{"formula": "cristobalite-like germanium diselenide", "sg": "I-42d", "case": "interstitial silicon atom", "xc": "r2SCAN+rVV10", "remark": "the spin is unsure; a lower state may be missing", "local moment on the Si atom (charge -1, in its PAW sphere) [μB]": 0.03}
{"formula": "gallium(III) nitride (GaN)", "case": "silicon substituting for nitrogen", "xc": "r2SCAN meta-GGA", "remark": "the spin is unsure", "local moment on the Si atom (charge +1, in its PAW sphere) [μB]": 0.39, "local moment on the Si atom (charge 0, in its PAW sphere) [μB]": 0.19}